Computed values

Q: What does DFT-r2SCAN give for Ru self-diffusion along the Σ7 (21-30)[0001] symmetric tilt grain boundary in hcp Ru (remark: this method missed its lab check)?
A: The migration barrier of the Ru vacancy (along [0001]) is 1.17 eV, the migration barrier of the Ru vacancy (along [4-510]) is 1.95 eV and the migration barrier of the Ru self-interstitial (along [0001]) is 0.74 eV.

Q: What does r²SCAN+rVV10//rev-vdW-DF2 give for the reaction TaCp(CO)4* → Ta(CO)4* + (Cp)* on Si-terminated TaSi2(10-12) (remark: this method puts whole depositions too far uphill; the surface itself rearranges)?
A: The reaction energy (each species adsorbed separately) is -0.62 eV.

Q: What does r²SCAN+rVV10//rev-vdW-DF2 give for adsorbed SiCl3F on silicon-terminated MoSi2(10-11) (hexagonal polymorph) (remark: the same calculation in rev-vdW-DF2 missed its lab check)?
A: The adsorption energy (negative if bound) is -0.42 eV and the formation energy (against HF(g), SiH4(g), HCl(g) and H2(g)) is -4.28 eV.

Q: What does HSE06 on r²SCAN geometries give for an In atom (with a share of the trapped electrons; neighbours O at 2.09, 2.18, 2.24 and 2.38 Å; nearest metal In at 2.80 Å; 2.05 Å from the defect) at an O vacancy holding one H (charge -1; as H on metal; the missing O was bonded to 3 In; nearest metals In at 2.1 Å, In at 2.1 Å, In at 2.3 Å, In at 3.5 Å and Zn at 3.5 Å) in amorphous InZnO_x (In/Zn = 1/5) (remark: such values missed their lab check, which had only other elements; a learned potential made the glass; it may ionize in a larger cell; metals trap two of the electrons, and in HSE06 such forms are almost never as stable as charge +1)?
A: The quadrupole coupling C_Q of ¹¹⁵In is 405 MHz and the field-gradient asymmetry η is 0.62.